crystal  space group  functional  result  measured
Zr2Co2Pb  P4/mbm  r2SCAN  majority-minus-minority spin polarisation of the current 0.00 %; lowest intraband plasma frequency over all polarization directions 1.77 eV; maximum plasma frequency over all directions 3.84 eV; product of bulk resistivity and electron mean free path 32.1 10⁻¹⁶ Ω m²; ρ0λ along the optimal transport axis 16.2 10⁻¹⁶ Ω m²; ρλ along the worst axis 63.2 10⁻¹⁶ Ω m²  -
lithium gallium disulfide (LiGaS2)  Pna21  G0W0 with the Bethe-Salpeter equation (from r2SCAN)  computed optical band gap (G0W0-BSE) 4.64 eV; lowest direct exciton energy (G0W0+BSE) 4.64 eV; computed electron–hole binding energy counted in the optical gap E_opt 0.26 eV  band gap 4.15 eV